DFT results

When an unsupported 6-cation-layer Hf0.5Zr0.5O2 (001) slab cleaved from the antipolar Pbca phase (indexed on a 10.0 × 5.2 × 5.1 Å cell, Hf and Zr in alternate planes, in-plane lattice relaxed, with areas as cut, bare) is calculated with r2SCAN+rVV10 (remark: not checked against measurements), the average nearest-neighbour bond length in cation plane 1 counted inwards from the surface (mean of upper and lower faces) is 2.058 Å, the average nearest-neighbour bond length in cation plane 2 counted inwards from the surface (mean of upper and lower faces) is 2.137 Å and the average nearest-neighbour bond length in cation plane 3 counted inwards from the surface (mean of upper and lower faces) is 2.139 Å.
When a free-standing GeO2(101) thin film (rutile, P42/mnm, 3 cation layers) (bare) is calculated with r2SCAN+rVV10 (remark: not checked against measurements; it may have no barrier to the lower form; only metastable), the average nearest-neighbour bond length in cation plane 1 counted inwards from the surface (mean of upper and lower faces) is 1.797 Å and the average nearest-neighbour bond length in cation plane 2 counted inwards from the surface (mean of upper and lower faces) is 1.876 Å.
We ran r2SCAN+rVV10 on a free-standing (010) film of 6 cation layers cut from monoclinic (P21/c) HfO2 (with 4 H2O taken up on each face per 26 Å² cell) (remark: not checked against measurements) and found that its average nearest-neighbour bond length in cation plane 1 counted inwards from the surface (mean of upper and lower faces) is 2.120 Å, its average nearest-neighbour bond length in cation plane 2 counted inwards from the surface (mean of upper and lower faces) is 2.126 Å and its average nearest-neighbour bond length in cation plane 3 counted inwards from the surface (mean of upper and lower faces) is 2.125 Å.
When an unsupported (110) nanosheet comprising 8 cationic layers of orthorhombic Pca21-ZrO2 (polar axis c, with 3 × (O replaced by NH) on each face per 37 Å² cell) is calculated with r2SCAN+rVV10 (remark: not checked against measurements; sensitive to the arrangement of H), the mean metal–ligand bond distance ⟨d⟩ in metal layer 1 numbered from the termination with the higher vacuum level is 2.108 Å, the mean metal–ligand bond distance ⟨d⟩ in metal layer 2 numbered from the termination with the higher vacuum level is 2.135 Å, the mean metal–ligand bond distance ⟨d⟩ in metal layer 3 numbered from the termination with the higher vacuum level is 2.159 Å, the mean metal–ligand bond distance ⟨d⟩ in metal layer 4 numbered from the termination with the higher vacuum level is 2.139 Å, the mean metal–ligand bond distance ⟨d⟩ in metal layer 5 numbered from the termination with the higher vacuum level is 2.138 Å and the mean metal–ligand bond distance ⟨d⟩ in metal layer 6 numbered from the termination with the higher vacuum level is 2.161 Å.
We ran r2SCAN+rVV10 on a substrate-free film of 4 cation layers cut parallel to (0001) from a wurtzite-type AlN crystal (P63mc) (2×2 cell, with 1 × (N³⁻ added on the positive face and N³⁻ taken off on the negative face) per 33 Å² cell) (remark: not checked against measurements) and found that its mean metal–ligand bond distance ⟨d⟩ in metal layer 1 numbered from the positive polar face is 1.898 Å, its mean metal–ligand bond distance ⟨d⟩ in metal layer 2 numbered from the positive polar face is 1.890 Å, its mean metal–ligand bond distance ⟨d⟩ in metal layer 3 numbered from the positive polar face is 1.882 Å and its mean metal–ligand bond distance ⟨d⟩ in metal layer 4 numbered from the positive polar face is 1.817 Å.
We ran r2SCAN+rVV10 on an unsupported GaN(100) film (NaCl structure, Fm-3m, 5 cation layers) (bare) (remark: not checked against measurements) and found that its average nearest-neighbour bond length in cation plane 1 counted inwards from the surface (mean of upper and lower faces) is 2.100 Å, its average nearest-neighbour bond length in cation plane 2 counted inwards from the surface (mean of upper and lower faces) is 2.110 Å and its average nearest-neighbour bond length in cation plane 3 counted inwards from the surface (mean of upper and lower faces) is 2.107 Å.